formula	symmetry	functional	result
La2AgAl7	P-4m2	r²SCAN	mean La Bader volume 23.8 Å³; mean Ag Bader volume 26.1 Å³; mean Al Bader volume 19.7 Å³
GdMgPd	P-62m, hexagonal	r²SCAN	mean Gd Bader volume 20.1 Å³; mean Mg Bader volume 8.3 Å³; mean Pd Bader volume 37.6 Å³